Simulation summary

formula; symmetry; system; method; remark; surface energy γ [J/m²]
MgYPd2; P4/mmm, #123; (110) face, slab thickness = 9.5 Å; r²SCAN; -; 1.04
CdZn4SeTe4; Imm2, #44; (100) face, slab thickness = 8.6 Å; r²SCAN; -; 0.32
HfVO4; C2/m, #12; (100) face, slab thickness = 18.1 Å; HSE; -; 1.08
CdZn2O3; I-4m2, #119; (100) face, slab thickness = 5.0 Å; PET-OMat-S+D3(BJ) (machine-learned potential); -; 1.12
SrCaF2; R-3m, #166; (10-10) face, slab thickness = 11.8 Å; r²SCAN; -; 0.60
Sr6SiSn2; P-62m; (10-10) surface, 14.9 Å film; HISS; doubtful: it includes the strain energy of another functional's geometry; 0.61
CeCoSb2; P4/nmm, #129; (100) face, slab thickness = 6.5 Å; PBEsol+SOC; -; 1.10
W3RuIr2; P4/mmm, #123; (110) face, slab thickness = 7.8 Å; SevenNet-l3i5 (machine-learned potential); -; 2.56